Computed values

- Ca2SnS4 (Pbam), neutral vacancy on the S sublattice (V_{S}) (next to 4 Ca and 1 Sn), supercell size: 28 atoms: DD-PBE0 calculated largest eigenvalue gap in the neighborhood of the Fermi level 1.141 eV, calculated gap between the highest occupied and lowest unoccupied levels 1.141 eV; vs expt.: undoped Ca2SnS4 (orthorhombic): band gap 2.32 eV